First-principles data

Formula; Symmetry; System; Theory; Result
CsCuSe; Cmcm; -; PET-MAD-S 1.6 (machine-learned potential); bulk elastic modulus 15 GPa
Y8BTe4Se3; R-3m; iodine-for-tellurium substitution (site 1 of 2), 1 out of 8; r2SCAN+SOC; average DOS within approximately ±0.4 eV of the Fermi level 0.362 states/eV per atom
TaNb2O6; P42/mnm; (001) surface, 4.4 Å film; DFT (PBEsol); surface formation energy 1.57 J/m2
GeSiO4; P-421m; neutral oxygen self-interstitial, 24-atom supercell, referenced to the pure elements; SevenNet-0 (machine-learned potential); E_f 3.07 eV